{"compound": "Mo3 P5 Ta1 W1", "space_group": "P3m1", "method": "r2SCAN", "density of states within about 0.4 eV of the Fermi level [states/eV per atom]": 0.409}
{"compound": "TiTaNbC3", "space_group": "P3m1", "system": "neutral Ta-on-Nb antisite, 24-atom cell", "method": "PBE", "density of states within about 0.4 eV of the Fermi level [states/eV per atom]": 0.327}